Computed values

## cobalt nickel palladium silicide Co₂NiPd₂Si₁₀ in Immm
PBEsol results
energy of formation: -0.5 eV/atom

## cadmium sulfide CdS in R3m
LDA results
remark: doubtful: it includes the strain energy of another functional's geometry
energy of formation: -0.7 eV/atom
observed: CdS (ZnS type): formation enthalpy -162 kJ/mol

## Ba1 S3 Te1 in Pnma
PBEsol results
energy of formation: -0.9 eV/atom

## Cs7Fe4F15 in P21/c
r2SCAN results
energy of formation: -2.7 eV/atom

## Er4Co4BC3 in Fmmm
MACE-MPA-0 (machine-learned potential) results
energy of formation: -0.3 eV/atom

## francium nickel hydride Fr₂NiH₄ in I4/mmm
r2SCAN results
energy of formation: -0.2 eV/atom

## strontium magnesium carbide Sr₃MgC₈ in Cm
r2SCAN+D4 results
remark: doubtful: it includes the strain energy of another functional's geometry
energy of formation: 0.0 eV/atom

## intermetallic Pt₂Cu₃ in P4/mmm
HSE06 results
energy of formation: -0.2 eV/atom

## B1 Ga2 In1 P4 in Pm
HSE06 results
energy of formation: -0.3 eV/atom

## intermetallic Ca₃Ag₂Zn in P4/mmm
LDA results
remark: doubtful: it includes the strain energy of another functional's geometry
energy of formation: -0.2 eV/atom

## C2 In1 Si1 Zr4 in P6̄m2
PET-OMat-S (machine-learned potential) results
energy of formation: -0.8 eV/atom

## Cl2 Mn1 O2 Sn2 in C2/m
r2SCAN+rVV10 results
remark: not the ground state
energy of formation: -1.6 eV/atom

## NbRhCuIn in F-43m
vdW-DF-cx results
remark: doubtful: it includes the strain energy of another functional's geometry
energy of formation: -0.2 eV/atom

## intermetallic Mg₅La₂Y in I4/mmm
HSE06 results
remark: doubtful: it includes the strain energy of another functional's geometry
energy of formation: -0.1 eV/atom

## manganese vanadium silicide Mn₃V₃Si₂ in Pn3̄m
r2SCAN-L results
remark: doubtful: it includes the strain energy of another functional's geometry
energy of formation: -0.2 eV/atom

## Cs1 Po1 in P6₃/mmc
r2SCAN results
energy of formation: -0.9 eV/atom

## Rh4Bi3PS4 in R3
r2SCAN results
energy of formation: -0.5 eV/atom

## YScPd in P-62m
r2SCAN-L results
remark: doubtful: it includes the strain energy of another functional's geometry
energy of formation: -0.6 eV/atom

## Nb2CuAl3 in P63/mmc
r2SCAN results
energy of formation: -0.5 eV/atom

## intermetallic Co₃IrGa₄ in Pmmm
PBEsol results
energy of formation: -0.3 eV/atom

## Br6 Ca1 K1 Na1 Sr1 in R3
PET-OMAD-S (machine-learned potential) results
energy of formation: -2.0 eV/atom

## As1 Bi1 La4 Se2 in P2/m
vdW-DF3-opt1 results
remark: doubtful: it includes the strain energy of another functional's geometry
energy of formation: -1.7 eV/atom

## barium gold phosphide Ba₂AuP in Fm3̄m
r2SCAN results
energy of formation: -1.1 eV/atom

## intermetallic Li₂Cd₂Ag in P4/m
LDA results
remark: doubtful: it includes the strain energy of another functional's geometry
energy of formation: -0.2 eV/atom

## lanthanum yttrium selenide LaY₄Se₅ in R3̄m
PET-OMAD-S (machine-learned potential) results
energy of formation: -1.9 eV/atom

## niobium cobalt platinum germanide Nb₄CoPt₃Ge₄ in Pm
r2SCAN results
energy of formation: -0.6 eV/atom

## Ag2HgSiS3Se in Cm
WC results
remark: doubtful: it includes the strain energy of another functional's geometry
energy of formation: -0.3 eV/atom

## intermetallic NbPd₆Au₂ in Immm
PET-OMAD-S (machine-learned potential) results
energy of formation: -0.3 eV/atom

## Sr6SiSn2 in P-62m
PET-MAD-S 1.6 (machine-learned potential) results
energy of formation: -0.6 eV/atom

## KLiS in P63/mmc
LDA results
remark: doubtful: it includes the strain energy of another functional's geometry
energy of formation: -1.3 eV/atom

## HfAgAu3 in Amm2
HSE06 results
energy of formation: -0.3 eV/atom

## Ge2 Se1 Te1 in Pmc2₁
LDA results
remark: doubtful: it includes the strain energy of another functional's geometry
energy of formation: -0.1 eV/atom